r²SCAN+rVV10 predicts that a shorted capacitor of polar (Pca21) ZrO2 (001) between Mo(110) electrodes (8 cation planes thick, bcc Mo strained to fit the film, abrupt single-domain model, polarization counted from cubic fluorite, with 1/2 F added for each outermost cation at its top interface, polarized toward the top interface) (remark: not checked against measurements; includes any change in the interface's reconstruction) has an energy change from the stoichiometric interface (relative to F2 at 0 K, uncorrected) of -4.44 eV per F added.

r²SCAN+rVV10 gives a ferroelectric o-phase (Pca21) HfO₂ (111) layer between two grounded Ru (0001) contacts (6 cation planes thick, hcp Ru strained to fit the film, abrupt single-domain model, polarization counted from cubic fluorite, with 1/2 F added for each outermost cation at its top interface, polarized away from the top interface) (remark: not checked against measurements; includes any change in the interface's reconstruction) an energy change from the stoichiometric interface (relative to F2 at 0 K, uncorrected) of -3.38 eV per F added.